Calculated properties

MS-PBEl gives ordered YSb0.5As0.5 (P4/mmm, tetragonal) a formation energy referenced to the Fm-3m phases of YSb and YAs of 55.28 meV atom⁻¹.

HSE gives ordered YSb0.25As0.75 (Pm-3m, cubic) (remark: doubtful: it includes the strain energy of another functional's geometry) a formation energy referenced to the Fm-3m phases of YSb and YAs of 47.67 meV atom⁻¹.